With r2SCAN+rVV10, we obtain for hydroxylated monoclinic HfO2(-111), with 2.3 terminal OH and 2.3 bridging OH per nm², after replacing 1.5 OH per nm² by Br (1.31 nm² cell) a mean Bader charge of added Br bonded to 1 Hf of -0.71 e and a d(Br-Hf), mean for added Br bonded to 1 Hf of 2.759 Å.
With r2SCAN+rVV10, we obtain for Si(111), each top Si atom capped by one H, after adsorption of 2.6 HCl nm⁻² (1.15 nm² cell) (remark: a rebuilt layer, which a real surface needn't reach) a mean Bader charge of added Cl bonded to 1 Si of -0.77 e and a d(Cl-Si), mean for added Cl bonded to 1 Si of 2.049 Å.